Relaxed structures from a DFT study of Be on Si's site at the 30° Shockley partial in Si (Fd-3m)

They can include metastable forms and reference structures, such as a clean host or a free molecule. Learned potentials proposed many of the starting structures, and made any amorphous part.

The defect in the dipole's cell (BeSi575, charge +2), relaxed in r2SCAN:
576
Lattice="20.5541 -18.8822 0.9265 19.5229 18.8822 -0.7957 0 0 15.3992" pbc="T T T"
Si 11.99 9.025 -0.317
Si 27.568 9.825 -0.264
Si 25.387 6.671 -0.162
Si 25.362 9.021 -0.181
Si 14.225 9.817 -0.214
Si 14.244 12.19 -0.207
Si 16.555 3.531 -0.077
Si 23.235 3.527 -0.052
Si 16.5 5.888 -0.15
Si 23.177 5.882 -0.115
Si 18.726 6.665 -0.119
Si 18.704 9.024 -0.143
Si 20.929 9.804 -0.137
Si 20.935 12.163 -0.115
Si 23.155 12.948 -0.14
Si 16.487 12.96 -0.137
Si 16.54 15.323 -0.073
Si 23.19 15.306 -0.076
Si 21.025 2.741 -0.033
Si 18.782 16.108 -0.042
Si 12.381 -0.408 0.144
Si 18.925 -0.395 0.092
Si 14.556 0.391 0.075
Si 21.135 0.385 0.078
Si 19.055 -2.75 0.188
Si 12.423 -2.775 0.266
Si 25.756 -2.756 0.274
Si 28.083 -6.673 0.414
Si 10.287 -6.03 0.433
Si 10.282 -3.722 0.433
Si 30.317 -5.854 0.516
Si 30.314 -3.469 0.459
Si 8.046 -6.725 0.551
Si 5.874 -2.772 0.662
Si 32.577 -2.711 0.798
Si 5.951 -0.391 0.837
Si 3.784 0.411 0.925
Si 39.493 -0.401 1.018
Si 37.279 0.406 1.05
Si 32.761 -0.359 1.193
Si 4.062 2.764 1.156
Si 6.329 3.529 1.238
Si 6.376 5.893 1.32
Si 33.097 3.616 1.424
Si 33.126 5.954 1.477
Si 8.625 6.643 1.521
Si 28.693 6.74 1.635
Si 28.682 9.072 1.645
Si 10.874 9.832 1.583
Si 9.184 -0.621 1.712
Si 10.95 2.695 1.681
Si 30.888 2.886 1.67
Si 13.136 5.879 1.682
Si 15.353 9.034 1.725
Si 13.175 3.516 1.766
Si 26.551 3.544 1.817
Si 19.845 5.881 1.817
Si 26.504 5.899 1.758
Si 15.366 6.669 1.757
Si 22.064 6.661 1.811
Si 22.037 9.016 1.788
Si 17.585 9.811 1.775
Si 24.254 9.798 1.753
Si 24.251 12.149 1.77
Si 17.598 12.173 1.793
Si 19.829 12.954 1.813
Si 17.685 2.745 1.872
Si 24.352 2.743 1.879
Si 19.905 3.524 1.883
Si 19.878 15.313 1.879
Si 22.103 16.107 1.866
Si 15.605 -0.396 2.049
Si 22.268 -0.401 2.009
Si 28.803 -0.387 2.002
Si 11.245 0.37 2.039
Si 17.816 0.392 2.017
Si 24.468 0.387 1.988
Si 17.942 -16.117 2.076
Si 20.173 -15.324 2.06
Si 20.233 -12.965 2.146
Si 20.18 -3.535 2.124
Si 15.729 -2.751 2.133
Si 22.399 -2.757 2.135
Si 15.817 -12.156 2.199
Si 22.464 -12.183 2.165
Si 15.82 -9.806 2.229
Si 22.484 -9.821 2.2
Si 18.037 -9.026 2.194
Si 24.717 -9.046 2.249
Si 18.016 -6.671 2.184
Si 24.707 -6.683 2.231
Si 13.571 -5.9 2.244
Si 20.234 -5.892 2.177
Si 13.527 -3.547 2.194
Si 26.901 -3.536 2.237
Si 11.387 -9.058 2.349
Si 26.938 -5.899 2.312
Si 9.167 -2.88 2.324
Si 29.124 -2.714 2.32
Si 30.864 0.62 2.262
Si 29.199 -9.858 2.407
Si 11.374 -6.721 2.37
Si 31.446 -6.67 2.467
Si 6.941 -5.957 2.496
Si 6.958 -3.617 2.539
Si 33.692 -5.905 2.642
Si 33.734 -3.54 2.703
Si 7.252 0.368 2.688
Si 36 -2.773 2.789
Si 2.696 -0.404 2.831
Si 0.496 0.401 2.869
Si 36.266 -0.417 2.99
Si 34.103 0.397 3.041
Si 7.476 2.706 3.148
Si 34.192 2.769 3.289
Si 32.026 6.723 3.424
Si 9.747 3.432 3.537
Si 9.752 5.822 3.479
Si 11.991 9.025 3.534
Si 29.794 3.72 3.573
Si 29.787 6.029 3.561
Si 11.987 6.645 3.581
Si 14.228 9.809 3.641
Si 27.58 9.817 3.598
Si 14.32 2.738 3.733
Si 27.657 2.767 3.746
Si 16.494 5.886 3.7
Si 23.185 5.882 3.738
Si 18.722 6.664 3.731
Si 25.397 6.673 3.691
Si 18.703 9.025 3.705
Si 25.368 9.025 3.672
Si 20.928 9.806 3.712
Si 14.25 12.178 3.652
Si 20.939 12.167 3.731
Si 16.49 12.952 3.722
Si 23.162 12.951 3.707
Si 21.034 2.742 3.821
Si 16.547 3.526 3.775
Si 23.245 3.525 3.803
Si 16.544 15.313 3.79
Si 23.209 15.311 3.768
Si 18.782 16.105 3.817
Si 18.965 -0.393 3.941
Si 21.174 0.388 3.935
Si 27.704 0.4 3.909
Si 21.265 -16.117 3.981
Si 16.874 -15.311 4.028
Si 23.509 -15.324 4.009
Si 19.062 -2.749 4.039
Si 12.228 -0.425 4.049
Si 25.532 -0.402 3.954
Si 14.445 0.388 3.955
Si 16.915 -12.954 4.106
Si 23.573 -12.964 4.094
Si 19.135 -12.172 4.08
Si 19.146 -9.813 4.116
Si 21.37 -9.035 4.122
Si 21.352 -6.676 4.111
Si 16.905 -5.89 4.11
Si 23.579 -5.901 4.142
Si 16.851 -3.535 4.059
Si 23.529 -3.543 4.081
Si 12.415 -2.77 4.124
Si 25.751 -2.751 4.127
Si 25.816 -12.191 4.161
Si 12.507 -9.828 4.246
Si 25.843 -9.823 4.187
Si 14.714 -9.025 4.164
Si 14.693 -6.675 4.157
Si 28.083 -9.045 4.305
Si 28.092 -6.666 4.26
Si 10.243 -5.909 4.291
Si 10.222 -3.549 4.297
Si 30.342 -3.459 4.297
Si 8.042 -6.719 4.41
Si 30.33 -5.848 4.355
Si 5.912 -2.791 4.503
Si 32.629 -2.74 4.628
Si 6.122 -0.428 4.622
Si 3.909 0.392 4.723
Si 30.937 0.61 4.72
Si 32.995 -0.407 4.946
Si 39.492 -0.409 4.922
Si 37.302 0.4 4.969
Si 4.077 2.755 4.994
Si 6.341 3.518 5.07
Si 33.135 3.618 5.241
Si 6.383 5.887 5.16
Si 33.141 5.955 5.321
Si 30.941 2.858 5.396
Si 8.629 6.643 5.365
Si 10.873 9.837 5.431
Si 10.922 2.682 5.546
Si 13.126 5.868 5.536
Si 28.706 6.714 5.53
Si 28.69 9.055 5.516
Si 13.159 3.501 5.62
Si 26.507 5.896 5.616
Si 15.36 6.659 5.609
Si 15.353 9.023 5.577
Si 22.035 9.017 5.637
Si 17.586 9.803 5.626
Si 24.251 9.797 5.604
Si 24.245 12.148 5.625
Si 17.606 12.164 5.644
Si 17.688 2.748 5.719
Si 24.361 2.741 5.74
Si 19.907 3.526 5.732
Si 26.561 3.542 5.675
Si 19.846 5.883 5.665
Si 22.064 6.661 5.659
Si 19.835 12.95 5.662
Si 19.89 15.309 5.727
Si 22.116 16.107 5.709
Si 29.013 -0.357 5.751
Si 17.835 0.394 5.842
Si 17.953 -16.115 5.936
Si 20.179 -15.317 5.92
Si 15.636 -0.397 5.856
Si 22.277 -0.4 5.892
Si 24.487 0.388 5.89
Si 20.237 -12.958 6
Si 15.828 -12.151 6.045
Si 22.466 -12.174 6.018
Si 18.041 -9.023 6.045
Si 18.017 -6.668 6.038
Si 20.236 -5.889 6.03
Si 13.533 -3.552 6.042
Si 20.183 -3.532 5.977
Si 15.733 -2.752 5.975
Si 22.403 -2.755 5.99
Si 11.09 0.352 5.987
Si 15.824 -9.801 6.08
Si 22.489 -9.813 6.05
Si 24.723 -9.036 6.1
Si 24.719 -6.671 6.08
Si 13.576 -5.905 6.086
Si 26.926 -3.515 6.081
Si 11.388 -9.063 6.176
Si 11.377 -6.726 6.172
Si 26.954 -5.884 6.157
Si 29.162 -2.695 6.152
Si 29.201 -9.857 6.254
Si 31.444 -6.663 6.318
Si 9.14 -2.869 6.3
Si 6.931 -5.955 6.354
Si 6.938 -3.617 6.42
Si 33.691 -5.91 6.498
Si 33.739 -3.545 6.562
Si 35.996 -2.77 6.648
Si 2.775 -0.405 6.638
Si 7.083 0.396 6.638
Si 0.581 0.4 6.695
Si 36.182 -0.405 6.882
Si 33.992 0.433 6.927
Si 9.137 -0.616 6.952
Si 7.444 2.724 7.016
Si 34.17 2.79 7.145
Si 9.743 5.828 7.332
Si 32.037 6.722 7.271
Si 9.729 3.441 7.392
Si 29.88 3.521 7.421
Si 29.847 5.891 7.411
Si 11.982 6.646 7.431
Si 11.989 9.025 7.382
Si 27.569 9.822 7.443
Si 25.391 6.666 7.543
Si 25.363 9.018 7.521
Si 14.229 9.804 7.49
Si 14.254 12.171 7.502
Si 14.331 2.738 7.579
Si 27.685 2.759 7.601
Si 16.552 3.532 7.623
Si 16.498 5.89 7.551
Si 23.179 5.88 7.588
Si 18.725 6.667 7.582
Si 18.703 9.025 7.558
Si 20.927 9.805 7.564
Si 20.934 12.164 7.586
Si 16.495 12.948 7.568
Si 23.153 12.949 7.561
Si 16.555 15.308 7.637
Si 23.189 15.307 7.625
Si 27.944 0.422 7.737
Si 21.03 2.74 7.671
Si 23.242 3.524 7.654
Si 18.795 16.105 7.664
Si 21.286 -16.115 7.827
Si 12.377 -0.408 7.842
Si 18.93 -0.394 7.798
Si 25.704 -0.395 7.796
Si 14.551 0.391 7.775
Si 21.143 0.386 7.792
Si 16.868 -15.313 7.881
Si 23.525 -15.324 7.852
Si 23.582 -12.963 7.938
Si 19.135 -12.171 7.933
Si 16.844 -3.532 7.91
Si 23.547 -3.531 7.93
Si 19.056 -2.749 7.89
Si 16.914 -12.954 7.957
Si 25.824 -12.195 8.005
Si 19.15 -9.811 7.966
Si 25.847 -9.825 8.034
Si 14.71 -9.028 8.015
Si 21.375 -9.03 7.972
Si 14.683 -6.678 8.01
Si 21.362 -6.67 7.96
Si 16.896 -5.888 7.961
Si 23.59 -5.892 7.991
Si 12.421 -2.775 7.966
Si 25.779 -2.75 7.976
Si 12.495 -9.814 8.095
Si 28.092 -6.664 8.11
Si 10.285 -6.029 8.133
Si 10.28 -3.721 8.132
Si 28.085 -9.045 8.153
Si 30.326 -5.84 8.208
Si 30.334 -3.446 8.154
Si 8.046 -6.726 8.255
Si 5.871 -2.769 8.363
Si 32.617 -2.743 8.484
Si 5.947 -0.389 8.538
Si 3.779 0.411 8.627
Si 39.556 -0.41 8.74
Si 32.926 -0.406 8.845
Si 37.368 0.398 8.781
Si 4.061 2.764 8.856
Si 6.329 3.529 8.937
Si 6.375 5.893 9.019
Si 33.139 3.622 9.12
Si 33.143 5.959 9.177
Si 8.625 6.644 9.22
Si 28.715 6.706 9.33
Si 28.692 9.049 9.339
Si 10.872 9.834 9.28
Si 9.181 -0.619 9.41
Si 10.948 2.695 9.38
Si 30.957 2.845 9.409
Si 13.134 5.879 9.382
Si 15.352 9.031 9.432
Si 13.173 3.516 9.465
Si 26.572 3.533 9.53
Si 19.844 5.882 9.516
Si 26.517 5.889 9.457
Si 15.365 6.667 9.46
Si 22.063 6.662 9.51
Si 22.036 9.017 9.487
Si 17.585 9.808 9.479
Si 24.253 9.798 9.452
Si 24.251 12.15 9.47
Si 17.6 12.17 9.501
Si 19.829 12.952 9.517
Si 17.683 2.746 9.571
Si 24.371 2.739 9.581
Si 19.903 3.525 9.581
Si 19.881 15.311 9.587
Si 22.106 16.107 9.571
Si 15.6 -0.397 9.747
Si 22.31 -0.398 9.708
Si 11.242 0.37 9.739
Si 17.808 0.392 9.714
Si 24.531 0.385 9.696
Si 17.964 -16.115 9.782
Si 20.188 -15.319 9.765
Si 20.242 -12.96 9.848
Si 20.188 -3.531 9.822
Si 15.727 -2.751 9.832
Si 22.409 -2.753 9.835
Si 28.955 -0.372 9.794
Si 22.471 -12.179 9.866
Si 15.831 -12.15 9.899
Si 15.826 -9.801 9.929
Si 22.49 -9.817 9.9
Si 18.043 -9.021 9.893
Si 24.723 -9.041 9.948
Si 18.02 -6.667 9.883
Si 24.715 -6.677 9.93
Si 13.57 -5.901 9.942
Si 20.24 -5.887 9.876
Si 13.526 -3.548 9.893
Si 26.92 -3.529 9.939
Si 31.09 0.561 9.944
Si 11.388 -9.059 10.047
Si 26.948 -5.895 10.011
Si 9.166 -2.878 10.023
Si 29.152 -2.722 10.035
Si 29.198 -9.857 10.105
Si 11.373 -6.721 10.069
Si 31.443 -6.666 10.167
Si 6.939 -5.954 10.195
Si 6.957 -3.615 10.239
Si 33.693 -5.918 10.343
Si 33.736 -3.555 10.405
Si 7.25 0.369 10.389
Si 36.004 -2.78 10.491
Si 2.709 -0.406 10.546
Si 0.515 0.398 10.594
Si 36.313 -0.43 10.698
Si 34.163 0.402 10.711
Si 7.475 2.707 10.848
Si 34.201 2.777 10.999
Si 32.032 6.726 11.121
Si 9.746 3.432 11.236
Si 9.751 5.823 11.179
Si 11.989 9.026 11.233
Si 29.83 3.68 11.306
Si 29.806 5.996 11.26
Si 11.986 6.646 11.28
Si 14.225 9.813 11.345
Si 27.582 9.812 11.286
Si 14.318 2.738 11.432
Si 16.494 5.885 11.401
Si 23.187 5.881 11.433
Si 18.721 6.664 11.431
Si 25.4 6.671 11.385
Si 18.703 9.024 11.407
Si 25.369 9.023 11.367
Si 20.927 9.806 11.413
Si 14.243 12.184 11.361
Si 20.94 12.166 11.433
Si 16.485 12.954 11.426
Si 23.163 12.95 11.408
Si 21.035 2.742 11.515
Si 27.681 2.759 11.461
Si 16.546 3.526 11.474
Si 23.247 3.524 11.497
Si 16.535 15.316 11.498
Si 23.212 15.31 11.47
Si 18.776 16.104 11.521
Si 18.965 -0.393 11.629
Si 21.174 0.387 11.617
Si 21.271 -16.117 11.687
Si 16.883 -15.308 11.73
Si 23.512 -15.325 11.713
Si 19.063 -2.749 11.736
Si 12.226 -0.425 11.747
Si 25.612 -0.397 11.665
Si 14.441 0.388 11.654
Si 27.813 0.405 11.692
Si 16.921 -12.95 11.808
Si 23.574 -12.965 11.795
Si 19.14 -12.169 11.781
Si 19.149 -9.81 11.815
Si 21.373 -9.032 11.821
Si 21.357 -6.672 11.809
Si 16.906 -5.889 11.808
Si 23.584 -5.897 11.841
Si 16.851 -3.535 11.757
Si 23.54 -3.537 11.78
Si 12.414 -2.771 11.823
Si 25.766 -2.752 11.832
Si 25.815 -12.193 11.861
Si 12.508 -9.826 11.943
Si 25.84 -9.827 11.887
Si 14.715 -9.024 11.863
Si 14.693 -6.674 11.856
Si 28.079 -9.053 12.005
Si 28.083 -6.677 11.963
Si 10.243 -5.91 11.989
Si 10.222 -3.549 11.995
Si 30.318 -3.486 12.019
Si 8.044 -6.723 12.103
Si 30.317 -5.865 12.061
Si 5.914 -2.79 12.204
Si 32.582 -2.731 12.288
Si 6.128 -0.428 12.326
Si 32.752 -0.362 12.397
Si 3.917 0.392 12.433
Si 39.479 -0.41 12.639
Si 37.283 0.4 12.688
Si 4.08 2.755 12.697
Si 6.343 3.518 12.772
Be 30.825 0.687 12.869
Si 33.094 3.629 12.937
Si 6.383 5.886 12.861
Si 33.141 5.96 13.019
Si 8.629 6.641 13.066
Si 10.872 9.834 13.133
Si 10.922 2.682 13.246
Si 30.918 2.816 13.164
Si 13.126 5.868 13.235
Si 28.705 6.719 13.214
Si 28.688 9.057 13.204
Si 13.159 3.501 13.32
Si 26.506 5.898 13.311
Si 15.36 6.66 13.31
Si 15.351 9.024 13.279
Si 22.036 9.016 13.335
Si 17.585 9.804 13.327
Si 24.252 9.796 13.3
Si 24.247 12.146 13.323
Si 17.603 12.166 13.345
Si 17.688 2.747 13.416
Si 24.357 2.742 13.432
Si 19.906 3.526 13.427
Si 26.556 3.545 13.374
Si 19.847 5.882 13.362
Si 22.065 6.661 13.354
Si 19.833 12.95 13.363
Si 19.887 15.31 13.429
Si 22.115 16.106 13.41
Si 17.835 0.393 13.534
Si 17.948 -16.115 13.641
Si 20.175 -15.32 13.623
Si 15.635 -0.397 13.552
Si 22.265 -0.402 13.569
Si 29.064 -0.37 13.601
Si 24.468 0.386 13.56
Si 20.233 -12.961 13.702
Si 22.463 -12.178 13.719
Si 15.826 -12.146 13.743
Si 18.041 -9.022 13.744
Si 18.017 -6.667 13.737
Si 20.236 -5.89 13.728
Si 13.533 -3.551 13.741
Si 20.181 -3.534 13.674
Si 15.733 -2.752 13.673
Si 22.4 -2.757 13.685
Si 11.093 0.352 13.688
Si 15.825 -9.798 13.779
Si 22.485 -9.818 13.751
Si 24.717 -9.044 13.801
Si 24.71 -6.682 13.781
Si 13.576 -5.904 13.785
Si 26.915 -3.537 13.789
Si 11.388 -9.062 13.873
Si 11.377 -6.725 13.87
Si 26.941 -5.9 13.861
Si 29.136 -2.713 13.877
Si 29.199 -9.859 13.955
Si 31.435 -6.668 14.022
Si 6.934 -5.957 14.049
Si 9.142 -2.869 14
Si 6.941 -3.619 14.118
Si 33.67 -5.879 14.191
Si 33.701 -3.497 14.257
Si 35.962 -2.754 14.341
Si 2.77 -0.406 14.343
Si 7.09 0.397 14.34
Si 0.573 0.399 14.4
Si 36.024 -0.379 14.535
Si 33.755 0.461 14.577
Si 9.142 -0.617 14.655
Si 7.448 2.725 14.718
Si 34.12 2.791 14.845
Si 9.745 5.828 15.033
Si 32.025 6.724 14.969
Si 9.732 3.441 15.093
Si 29.841 3.594 15.109
Si 29.817 5.937 15.119
Si 11.983 6.646 15.131
Si 14.333 2.738 15.279
Si 27.666 2.759 15.296
Si 27.803 0.403 15.413
Si 21.284 -16.116 15.528
Si 25.607 -0.402 15.486
Si 16.836 -15.323 15.575
Si 23.523 -15.326 15.553
Si 23.579 -12.966 15.639
Si 19.123 -12.178 15.632
Si 16.843 -3.533 15.609
Si 23.531 -3.541 15.629
Si 16.898 -12.962 15.656
Si 25.822 -12.198 15.706
Si 19.142 -9.818 15.666
Si 25.843 -9.83 15.735
Si 14.707 -9.027 15.714
Si 21.367 -9.037 15.672
Si 14.683 -6.677 15.709
Si 21.353 -6.677 15.66
Si 16.896 -5.888 15.66
Si 23.58 -5.901 15.691
Si 12.493 -9.813 15.794
Si 28.081 -9.051 15.855
